First-principles data

Compound; System; Method; Remark; Result
cleavage of hydrogen from surface-bound CHNH, with HCN and H both staying adsorbed, on Mo3Si(110) terminated by silicon; -; harmonic transition-state theory on r2SCAN+rVV10//rev-vdW-DF2; the same calculation in rev-vdW-DF2 missed its lab check on barriers; "log10 of the forward rate constant in s⁻¹ (200 °C) -1.1; log10 of the forward rate constant in s⁻¹ (300 °C) 1.5; log10 of the forward rate constant in s⁻¹ (400 °C) 3.3; log10 of the backward rate constant in s⁻¹ (300 °C, per site at unit coverages) 3.9"
cleavage of chlorine from surface-bound SiCl3N(CH3)2, with SiCl2N(CH3)2 and Cl both staying adsorbed, on CoSi2(111) terminated by silicon; -; harmonic transition-state theory on r2SCAN+rVV10//rev-vdW-DF2; the same calculation in rev-vdW-DF2 missed its lab check on barriers; "log10 of the forward rate constant in s⁻¹ (200 °C) 2.9; log10 of the forward rate constant in s⁻¹ (300 °C) 4.4; log10 of the forward rate constant in s⁻¹ (400 °C) 5.5; log10 of the backward rate constant in s⁻¹ (300 °C, per site at unit coverages) -6.2; log10 of the reaction probability per collision from the gas (300 °C) -7.8"
dissociation step *cyclo[CH(SiI2)CHCHCHCH] → *C5H5 + *SiI2 on TiSi(210) (Si-terminated, axes b < c < a); -; harmonic transition-state theory on RPBE//rev-vdW-DF2; "close to its periodic image, so may depend on the cell's size; the saddle is mainly another motion than the bond's breaking; further bonds break past the saddle"; "log10 of the forward rate constant in s⁻¹ (200 °C) 11.8; log10 of the forward rate constant in s⁻¹ (300 °C) 12.0; log10 of the forward rate constant in s⁻¹ (400 °C) 12.2"
reaction Ru(dmbd)(CO)3* → Ru(CO)3* + dmbd* on Ru(0001); dmbd: 2,3-dimethylbutadiene; harmonic transition-state theory on rev-vdW-DF2; "this method missed its lab check on barriers; a ligand is bound by another atom than usual; the path may rise further; only an estimate, as no saddle converged"; "log10 of the forward rate constant in s⁻¹ (200 °C) 0.3; log10 of the forward rate constant in s⁻¹ (300 °C) 2.7; log10 of the forward rate constant in s⁻¹ (400 °C) 4.3"
the reaction CCN* → CN* + C* on Al/Ir-terminated IrAl(110); -; harmonic transition-state theory on rev-vdW-DF2; "this method missed its lab check on barriers; the surface itself rearranges"; "log10 of the forward rate constant in s⁻¹ (200 °C) -0.7; log10 of the forward rate constant in s⁻¹ (300 °C) 1.7; log10 of the forward rate constant in s⁻¹ (400 °C) 3.3; log10 of the backward rate constant in s⁻¹ (300 °C, per site at unit coverages) 2.3"
the reaction CoH(PF3)2* → CoH(PF3)* + PF3* on Co/Si-terminated CoSi(100); -; harmonic transition-state theory on rev-vdW-DF2; this method missed its lab check on barriers; "log10 of the forward rate constant in s⁻¹ (200 °C) 4.2; log10 of the forward rate constant in s⁻¹ (300 °C) 5.6; log10 of the forward rate constant in s⁻¹ (400 °C) 6.7; log10 of the backward rate constant in s⁻¹ (300 °C, per site at unit coverages) 2.8"
surface decomposition of CH3C(CH2)CH3* to CH3C(CH2)CH2* + H* on the Al termination of θ-CuAl2(001); -; harmonic transition-state theory on RPBE//rev-vdW-DF2; -; "log10 of the forward rate constant in s⁻¹ (200 °C) 4.3; log10 of the forward rate constant in s⁻¹ (300 °C) 6.0; log10 of the forward rate constant in s⁻¹ (400 °C) 7.2; log10 of the backward rate constant in s⁻¹ (300 °C, per site at unit coverages) 7.1; log10 of the reaction probability per collision from the gas (300 °C) -10.7"
the reaction COH* → CO* + H* on Al-terminated RuAl(100); -; harmonic transition-state theory on r2SCAN+rVV10//rev-vdW-DF2; the same calculation in rev-vdW-DF2 missed its lab check on barriers; "log10 of the forward rate constant in s⁻¹ (200 °C) 4.7; log10 of the forward rate constant in s⁻¹ (300 °C) 6.1; log10 of the forward rate constant in s⁻¹ (400 °C) 7.2; log10 of the backward rate constant in s⁻¹ (300 °C, per site at unit coverages) -3.6"
dissociation of adsorbed SiI2(CH3)2 into adsorbed SiI(CH3)2 and I on Cu(111); -; harmonic transition-state theory on optB88-vdW//rev-vdW-DF2; the same calculation in rev-vdW-DF2 missed its lab check on barriers; "log10 of the forward rate constant in s⁻¹ (200 °C) 7.8; log10 of the forward rate constant in s⁻¹ (300 °C) 8.7; log10 of the forward rate constant in s⁻¹ (400 °C) 9.3; log10 of the reaction probability per collision from the gas (300 °C) -1.0"
the reaction CCC* → C2* + C* on Al-terminated Al3Ta(110); -; harmonic transition-state theory on r2SCAN+rVV10//rev-vdW-DF2; "the same calculation in rev-vdW-DF2 missed its lab check on barriers; the surface itself rearranges"; "log10 of the forward rate constant in s⁻¹ (200 °C) -20.9; log10 of the forward rate constant in s⁻¹ (300 °C) -14.9; log10 of the forward rate constant in s⁻¹ (400 °C) -10.7; log10 of the backward rate constant in s⁻¹ (300 °C, per site at unit coverages) 5.3"
the reaction Si2Cl6* → 2 SiCl3* on Si-terminated Mo5Si3(110); -; harmonic transition-state theory on optB88-vdW//rev-vdW-DF2; "the same calculation in rev-vdW-DF2 missed its lab check on barriers; the path may rise further; a lower path, on which other bonds change too, may exist; only an estimate, as no saddle converged"; "log10 of the forward rate constant in s⁻¹ (200 °C) 4.3; log10 of the forward rate constant in s⁻¹ (300 °C) 5.6; log10 of the forward rate constant in s⁻¹ (400 °C) 6.5; log10 of the backward rate constant in s⁻¹ (300 °C, per site at unit coverages) -8.6; log10 of the reaction probability per collision from the gas (300 °C) -5.7"
the reaction CH2C(CH)CH2* → CH2C(C)CH2* + H* on N-terminated ε-TaN(10-11); -; harmonic transition-state theory on optB88-vdW//rev-vdW-DF2; the same calculation in rev-vdW-DF2 missed its lab check on barriers; "log10 of the forward rate constant in s⁻¹ (200 °C) 5.8; log10 of the forward rate constant in s⁻¹ (300 °C) 7.1; log10 of the forward rate constant in s⁻¹ (400 °C) 8.0; log10 of the backward rate constant in s⁻¹ (300 °C, per site at unit coverages) 3.8"
the reaction SiBr3* → SiBr2* + Br* on Mo(110); -; harmonic transition-state theory on RPBE//rev-vdW-DF2; "the saddle is mainly another motion than the bond's breaking; further bonds break past the saddle"; "log10 of the forward rate constant in s⁻¹ (200 °C) 11.8; log10 of the forward rate constant in s⁻¹ (300 °C) 11.9; log10 of the forward rate constant in s⁻¹ (400 °C) 12.0; log10 of the backward rate constant in s⁻¹ (300 °C, per site at unit coverages) -6.4"
the reaction AlF2* → AlF* + F* on Al/Co-terminated CoAl(110); -; harmonic transition-state theory on r2SCAN+rVV10//rev-vdW-DF2; "the same calculation in rev-vdW-DF2 missed its lab check on barriers; the slab's lower magnetic state isn't used"; "log10 of the forward rate constant in s⁻¹ (200 °C) 6.6; log10 of the forward rate constant in s⁻¹ (300 °C) 7.7; log10 of the forward rate constant in s⁻¹ (400 °C) 8.5; log10 of the backward rate constant in s⁻¹ (300 °C, per site at unit coverages) 11.2"
dissociation step *Al(CH3)2Cl2 → *Al(CH3)Cl2 + *CH3 on the (110) facet of RhAl terminated by both Al and Rh; -; harmonic transition-state theory on rev-vdW-DF2; this method missed its lab check on barriers; "log10 of the forward rate constant in s⁻¹ (200 °C) 10.4; log10 of the forward rate constant in s⁻¹ (300 °C) 10.6; log10 of the forward rate constant in s⁻¹ (400 °C) 10.8; log10 of the backward rate constant in s⁻¹ (300 °C, per site at unit coverages) 6.4"
Al(CH3CH(CH2)CH3)2* + NiCl2* → Al(CH3CH(CH2)CH3)2Cl* + NiCl* on the Al/Ni-terminated NiAl(110) surface; -; harmonic transition-state theory on r2SCAN+rVV10//rev-vdW-DF2; "the same calculation in rev-vdW-DF2 missed its lab check on barriers; the saddle has no imaginary mode on a rigid slab"; "log10 of the forward rate constant in s⁻¹ (200 °C, per site at unit coverages) 8.2; log10 of the forward rate constant in s⁻¹ (300 °C, per site at unit coverages) 8.9; log10 of the forward rate constant in s⁻¹ (400 °C, per site at unit coverages) 9.4; log10 of the backward rate constant in s⁻¹ (300 °C, per site at unit coverages) 10.1"
surface reaction CpH_ads → Cp_ads + H_ads on Al3Ti(110) with Al termination; -; harmonic transition-state theory on optB88-vdW//rev-vdW-DF2; the same calculation in rev-vdW-DF2 missed its lab check on barriers; "log10 of the forward rate constant in s⁻¹ (200 °C) 7.0; log10 of the forward rate constant in s⁻¹ (300 °C) 8.2; log10 of the forward rate constant in s⁻¹ (400 °C) 9.1; log10 of the reaction probability per collision from the gas (300 °C) -1.8"
reaction TaI5* + SiH3* → TaI4* + SiH3I* on the Si-terminated TaSi2(10-12) surface; -; harmonic transition-state theory on rev-vdW-DF2; "this method missed its lab check on barriers; close to its periodic image, so may depend on the cell's size; the barrier may be far too high, as the path may not begin at the reactant's lowest pose; further bonds break past the saddle"; "log10 of the forward rate constant in s⁻¹ (200 °C, per site at unit coverages) 1.0; log10 of the forward rate constant in s⁻¹ (300 °C, per site at unit coverages) 3.1; log10 of the forward rate constant in s⁻¹ (400 °C, per site at unit coverages) 4.6; log10 of the backward rate constant in s⁻¹ (300 °C, per site at unit coverages) 2.7"
the reaction PF3* → PF2* + F* on Si-terminated tetragonal MoSi2(112); -; harmonic transition-state theory on rev-vdW-DF2; this method missed its lab check on barriers; "log10 of the forward rate constant in s⁻¹ (200 °C) 12.2; log10 of the forward rate constant in s⁻¹ (300 °C) 12.2; log10 of the forward rate constant in s⁻¹ (400 °C) 12.3; log10 of the backward rate constant in s⁻¹ (300 °C, per site at unit coverages) 0.1; log10 of the reaction probability per collision from the gas (300 °C) -1.9"
Rh(CH2CHCH2)2(CH2CHCH)(ads) → Rh(CH2CHCH2)2(ads) + CH2CHCH(ads) on Rh(111); -; harmonic transition-state theory on optB88-vdW//rev-vdW-DF2; "the same calculation in rev-vdW-DF2 missed its lab check on barriers; the saddle has no imaginary mode on a rigid slab"; "log10 of the forward rate constant in s⁻¹ (200 °C) 11.4; log10 of the forward rate constant in s⁻¹ (300 °C) 11.7; log10 of the forward rate constant in s⁻¹ (400 °C) 11.9; log10 of the backward rate constant in s⁻¹ (300 °C, per site at unit coverages) 10.1"
MoO2(NH3)Br(ad) → MoO2(NH3)(ad) + Br(ad) on β-Mo2N(001) (Mo/N-terminated); -; harmonic transition-state theory on rev-vdW-DF2; "this method missed its lab check on barriers; the barrier may be too low, as DFT didn't follow the whole path"; "log10 of the forward rate constant in s⁻¹ (200 °C) 9.2; log10 of the forward rate constant in s⁻¹ (300 °C) 9.8; log10 of the forward rate constant in s⁻¹ (400 °C) 10.2; log10 of the backward rate constant in s⁻¹ (300 °C, per site at unit coverages) 4.0"
cleavage of bromine from surface-bound SiBrN(CH3)2, with SiN(CH3)2 and Br both staying adsorbed, on NbSi2(10-12) terminated by silicon; -; harmonic transition-state theory on r2SCAN+rVV10//rev-vdW-DF2; the same calculation in rev-vdW-DF2 missed its lab check on barriers; "log10 of the forward rate constant in s⁻¹ (200 °C) 5.8; log10 of the forward rate constant in s⁻¹ (300 °C) 7.2; log10 of the forward rate constant in s⁻¹ (400 °C) 8.1; log10 of the backward rate constant in s⁻¹ (300 °C, per site at unit coverages) 1.8"
CH3C(N)NC(ads) → CH3CN(ads) + CN(ads) on Ir(111); -; harmonic transition-state theory on RPBE//rev-vdW-DF2; -; "log10 of the forward rate constant in s⁻¹ (200 °C) 5.4; log10 of the forward rate constant in s⁻¹ (300 °C) 7.0; log10 of the forward rate constant in s⁻¹ (400 °C) 8.0; log10 of the backward rate constant in s⁻¹ (300 °C, per site at unit coverages) 9.7"
cyclo[C(CH2CH3)(SiCl3)CHCHCHCH]* dissociation to (EtCp)* and SiCl3* over Si-terminated IrSi(011) (indexed with b < a < c); -; harmonic transition-state theory on optB88-vdW//rev-vdW-DF2; "the same calculation in rev-vdW-DF2 missed its lab check on barriers; only an estimate, as no saddle converged"; "log10 of the forward rate constant in s⁻¹ (200 °C) -5.9; log10 of the forward rate constant in s⁻¹ (300 °C) -2.2; log10 of the forward rate constant in s⁻¹ (400 °C) 0.4; log10 of the backward rate constant in s⁻¹ (300 °C, per site at unit coverages) -11.1; log10 of the reaction probability per collision from the gas (300 °C) -6.6"
dissociation of adsorbed W(C2H5)F into adsorbed W(C2H5) and F on W(110); -; harmonic transition-state theory on RPBE//rev-vdW-DF2; -; "log10 of the forward rate constant in s⁻¹ (200 °C) -0.5; log10 of the forward rate constant in s⁻¹ (300 °C) 1.7; log10 of the forward rate constant in s⁻¹ (400 °C) 3.4; log10 of the backward rate constant in s⁻¹ (300 °C, per site at unit coverages) 10.9"
SiH3OH(a) → SiH3(a) + OH(a) on the (110) face of CsCl-prototype RuSi terminated by both Ru and Si; -; harmonic transition-state theory on optB88-vdW//rev-vdW-DF2; "the same calculation in rev-vdW-DF2 missed its lab check on barriers; it probably has a faster way to split"; "log10 of the forward rate constant in s⁻¹ (200 °C) 3.7; log10 of the forward rate constant in s⁻¹ (300 °C) 5.3; log10 of the forward rate constant in s⁻¹ (400 °C) 6.3; log10 of the backward rate constant in s⁻¹ (300 °C, per site at unit coverages) 9.0; log10 of the reaction probability per collision from the gas (300 °C) 0.0"
the reaction SiFI* → SiI* + F* on Si-terminated C54-TiSi2(111); -; harmonic transition-state theory on rev-vdW-DF2; this method missed its lab check on barriers; "log10 of the forward rate constant in s⁻¹ (200 °C) 4.2; log10 of the forward rate constant in s⁻¹ (300 °C) 5.6; log10 of the forward rate constant in s⁻¹ (400 °C) 6.7; log10 of the backward rate constant in s⁻¹ (300 °C, per site at unit coverages) 7.7"
decomposition of surface-bound Ni(CH2CHCH2)(CH2CCH2) to surface-bound Ni(CH2CHCH2) and CH2CCH2 on silicon-terminated NiSi2(111); -; harmonic transition-state theory on rev-vdW-DF2; this method missed its lab check on barriers; "log10 of the forward rate constant in s⁻¹ (200 °C) 6.4; log10 of the forward rate constant in s⁻¹ (300 °C) 7.6; log10 of the forward rate constant in s⁻¹ (400 °C) 8.4; log10 of the backward rate constant in s⁻¹ (300 °C, per site at unit coverages) 2.3"
the reaction CH2C* → CH2* + C* on Ni/Si-terminated NiSi(010) (axes b < a < c); -; harmonic transition-state theory on RPBE//rev-vdW-DF2; -; "log10 of the forward rate constant in s⁻¹ (200 °C) -6.5; log10 of the forward rate constant in s⁻¹ (300 °C) -3.0; log10 of the forward rate constant in s⁻¹ (400 °C) -0.6; log10 of the backward rate constant in s⁻¹ (300 °C, per site at unit coverages) -0.5"